Simulation summary

Calculations on an In atom (bonded to 5 O and 1 H; to 5 O without the defect; 2.18 Å from the defect) at interstitial H (charge -1; as H on metal; nearest metals Zn at 1.7 Å, Zn at 1.9 Å, In at 2.2 Å, Ga at 2.7 Å and Ga at 3.1 Å) in amorphous InGaZnO4 (cooled at 3 K/ps) with LAK on r²SCAN geometries (remark: such values missed their lab check, which had only other elements; a learned potential made the glass; usually not the lowest form at this charge; includes a lasting rearrangement of the glass) yield a ¹¹⁵In quadrupole coupling C_Q (eQV_zz/h) of 200 MHz.